Calculated properties

| Compound | Symmetry | System | experiment | Theory | Calculated band gap [eV] |
|---|---|---|---|---|---|
| Mo2CuB2 | Immm | - | - | HSE06 | 0.00 |
| YTlSnI6 | P312 | - | - | PBE0 | 4.10 |
| MgCd2S2Te | P3m1 | (0001) biaxial strain, ε_∥ = +4.5%, ε_⊥ = 0 | - | HSE06 | 1.11 |
| LiGaTe2 | I4/mcm | - | LiGaTe2 (chalcopyrite, I-42d): band gap 2.31 eV | WC | 0.00 |